Computed values

A surface O atom (bonded to 2 Hf, and to Zr of the adsorbate; 0.6 Å below the adsorbate-free surface's top heavy atom) beside the adsorbed product of the step O-H* + ZrCl4 → O-ZrCl3* + HCl on hydroxylated monoclinic HfO2 (-111) facet with 2.3 terminal OH and 2.3 μ-OH groups per nm² (areal coverage of 0.76 per square nanometer) was studied in PBEsol ΔSCF on r2SCAN+rVV10 geometries (remark: its lab check passed, but had no case like this; the product may have lower forms), where its O 1s core-level binding energy (CLBE, from the surface's pre-adsorption vacuum level, aligned to one measured peak) equals 535.21 eV and its XPS chemical shift of O 1s from the substrate component equals -0.14 eV. Within RPBE ΔSCF on r2SCAN+rVV10 geometries, a Ru atom (bonded to 6 C, and to Al of the surface) of intact adsorbed (benzene)(1,3-cyclohexadiene)ruthenium on clean (110)-oriented RuAl surface (areal coverage of 1.00 per square nanometer) (remark: its lab check passed, but had no case like this; partly dissociated, with a bond stretched by over 18%; its calibration, in a metal, may not carry over; at best metastable, as a reacted form is lower; less sure for a transition metal in a compound) is found to have a Ru 3d5/2 core-electron binding energy (CEBE) from E_F on a scale anchored to one measured line of 280.06 eV. SiHOCH(CH2N(CH3)2)(CH3)* → SiOCH(CH2N(CH3)2)(CH3)* + H* on the Si-terminated NiSi2(111) surface was studied in optB88-vdW//rev-vdW-DF2 (remark: not checked against measurements), where its reaction energy at infinite separation of the adsorbed species equals -0.11 eV. S on Si's site in MoSi2 in I4/mmm was studied in RPBE (remark: not checked against measurements), where its defect formation energy relative to the lowest-energy S site at the Mo-rich limit where a native defect becomes spontaneous equals 0.00 eV, its defect formation energy relative to the lowest-energy S site at the Si-rich limit where a native defect becomes spontaneous equals 1.06 eV and its E_f − E_f,min for S sites at mid-range chemical potentials equals 0.00 eV. A Cl atom (in C3H7Cl2Si; bonded to Si; one of 2 alike) of the adsorbed product of the step Si-H* + Si(nPr)Cl3 → Si-Si(nPr)Cl2* + HCl on Si(100)-(2×1) with two H atoms per dimer, one at each end (areal coverage of 0.85 per square nanometer) was studied in r2SCAN ΔSCF on r2SCAN+rVV10 geometries (remark: not checked against measurements; the product may have lower forms), where its core-level Cl 2p3/2 binding-energy shift (relative to Cl bonded to Si in gaseous Si(nPr)Cl3) equals -1.92 eV, its initial-state part of the Cl 2p3/2 shift (relative to Cl bonded to Si in gaseous Si(nPr)Cl3) equals -0.26 eV and its final-state (screening) part of the Cl 2p3/2 shift (relative to Cl bonded to Si in gaseous Si(nPr)Cl3) equals -1.66 eV. Within rev-vdW-DF2, a 5-atom Ir cluster on bare wurtzite ZnO(10-10) (lowest form found, unreacted with the surface) (remark: the same calculation in r2SCAN+rVV10 missed its lab check; a larger cell may hold a lower, longer shape; rests on an intact structure that is metastable against reacting with the surface; the flat form isn't level) is found to have an energy released per atom when isolated adatoms aggregate into the cluster (positive if exothermic) of 2.36 eV, a detachment energy of one atom to an isolated adatom of 3.14 eV, a ΔE per atom relative to bulk metal of 2.48 eV, an average energy per atom needed to remove all atoms of the cluster from the surface to vacuum as free atoms of 5.23 eV and a dissociation energy into adsorbed 3-atom and 2-atom clusters of 3.61 eV. The reaction HfCp(NMe2)3 → C11H22HfN3* + H* (by C-H scission; HfCp(NMe2)3 = (cyclopentadienyl)tris(dimethylamido)hafnium) at a full inhibitor layer of bis(dimethylamino)dimethylsilane (bound by SiMe2(NMe2)2 → SiC6H17N2* + ½ H2; 1.9 per nm²), less one molecule per cell, on bare Ru(0001) (1.57 nm² cell) was studied in r2SCAN+rVV10, where its QTAIM charge of the reacting C atom at the transition state equals -0.29 e and its QTAIM charge of the reacting H atom at the transition state equals -0.01 e. Within PBEsol + Landauer transport, substitutional Al on Ni sites at the Σ3 (111)[1-10] STGB in CsCl-structured NiAl (with 1.76 solute atoms per square nanometre) (remark: the same calculation in r2SCAN missed its lab check on pure metals' clean boundaries; may not be converged) is found to have a solute-induced increase in specific grain boundary resistance of 0.069 fΩ m², an areal resistance of 0.748 fΩ m², an average probability of electron reflection of 44.8 % and a Landauer–Büttiker conductance per unit area of 0.5989 ×10¹⁵ S/m². Within ωB97X-D3(BJ), gaseous AlHMe⁺ (singlet, cation of: hydrido(methyl)aluminium) is found to have a Hirshfeld partial charge on aluminum of 1.01 e, a q_Hirshfeld(terminal H on central Al) of -0.05 e and a Hirshfeld fragment charge of the CH3 ligand of 0.04 e. An ordered monolayer of the phosphonic acid C12H27O3P (R-PO(OH)2 → RPO3H* + ½ H2, R = dodecyl) on bare Au(111) (4.58 molecules per nm², 1 per cell) was studied in rev-vdW-DF2 (remark: this kind of calculation missed its lab check; without the herringbone reconstruction), where its monolayer thickness (top atom of the uncoated surface to top atom of the molecules, excluding H) equals 15.3 Å. Within transition-state theory on r2SCAN+rVV10, the reaction OH* + BuNH2 → C4H10N* + H2O (BuNH2 = butylamine) on a-Al2O3 slab with 7.2 surface OH per nm² (supercell area 1.11 nm², p_gas = 10 Pa) (remark: this method missed its lab check on sticking probabilities; one patch of a glass that a learned potential made; the slab has a lower form) is found to have an Arrhenius activation energy for reaction from the adsorbed state (250 °C) of 1.55 eV, a log10 of the first-order pre-exponential factor for reaction of the adsorbed species in s⁻¹ at 250 °C of 12.9, a log10 of the first-order rate constant for reaction of the adsorbed species, in s⁻¹, at 250 °C of -2.1, a log10 of the rate constant of the reverse reaction in s⁻¹ at 250 °C of 10.1 and a log10 of the reactive sticking probability at 250 °C of -6.2. The undissociated screw dislocation in silicon carbide in F-43m (Burgers vector 1/2⟨110⟩, line along ⟨110⟩, core structure: shuffle set, in the middle of a six-membered ring, dipole array with cores 15 Å apart) was studied in DFT (r2SCAN) (remark: this method missed its lab check; the lowest core is split in two, so its energy depends on the cell), where its excess core energy per unit length over the most stable r2SCAN core structure equals 0.234 eV/Å.